| Formula | Space group | Case | Method | Result |
|---|---|---|---|---|
| Sr2Cr2OSe2F2 | I4/mmm | at 12 GPa | LDA | DOS near E$_F$ (about ±0.2 eV) 0.551 states/eV per atom; DOS spin polarization near E$_F$ 33.79 %; maximum spin magnetic moment on a single atom 2.288 μB |
| Co$_4$HfNbSi$_4$ | Cmmm | - | MACE-MPA-0 (machine-learned potential) | compression modulus 206 GPa |